Calculated properties

Task: estimate the r2SCAN+U result for FeCoBi2O6 (space group P4mm, tetragonal).
Answer: density 7.91 g/cm³ and energy above competing phases 34 meV/atom

Task: estimate the DFT-r2SCAN result for RuZr4 (space group I4/m, tetragonal).
Answer: density 7.46 g/cm³, cohesive energy 6.08 eV/atom and states at Fermi level 1.106 per eV per atom

Task: estimate the DFT-r2SCAN result for BeLi3RbO3 (space group Cmmm, orthorhombic).
Answer: density 3.24 g/cm³, energy above competing phases 33 meV/atom and cohesive energy 4.30 eV/atom

Q: What does DFT-PBE give for KAsF6 (space group R-3m, rhombohedral)?
A: The density is 3.01 g/cm³, the energy above competing phases is -207 meV/atom and the cohesive energy is 3.77 eV/atom.

Q: What does DFT-r2SCAN give for TiF3 (space group Pm-3m)?
A: The density is 2.91 g/cm³, the cohesive energy is 5.47 eV/atom and the states at Fermi level is 0.53 per eV per atom.
Measurements on TiF3 (R-3c) find a density of 3 g/cm³ (powder) and a cohesive energy of 5.36 eV per atom (heats of formation).

Task: estimate the DFT-r2SCAN result for NbSiSb (space group P4/nmm, tetragonal).
Answer: density 7.35 g/cm³, cohesive energy 5.01 eV/atom and states at Fermi level 0.157 per eV per atom

Task: estimate the r2SCAN+rVV10 result for TaNaN2 (space group R-3m, rhombohedral).
Answer: density 8.18 g/cm³, energy above competing phases -174 meV/atom and cohesive energy 5.93 eV/atom

Q: What does DFT-r2SCAN give for KTaP2O8 (space group R-3, rhombohedral)?
A: The density is 3.84 g/cm³, the energy above competing phases is 8 meV/atom and the cohesive energy is 5.85 eV/atom.

Q: What does r2SCAN+rVV10 give for CaBe4SiAs2 (space group R-3m)?
A: The density is 3.40 g/cm³ and the cohesive energy is 3.97 eV/atom.

Task: estimate the DFT-r2SCAN result for TiH (space group P63/mmc).
Answer: density 4.38 g/cm³, energy above competing phases 109 meV/atom, cohesive energy 3.82 eV/atom and states at Fermi level 0.84 per eV per atom

Task: estimate the DFT-r2SCAN result for SnGa2Co3 (space group P-6m2, hexagonal).
Answer: density 7.80 g/cm³, energy above competing phases 46 meV/atom, cohesive energy 3.93 eV/atom and states at Fermi level 0.50 per eV per atom

Q: What does r2SCAN+rVV10 give for MoTaO4 (space group P2/c, monoclinic)?
A: The density is 8.14 g/cm³ and the cohesive energy is 6.89 eV/atom.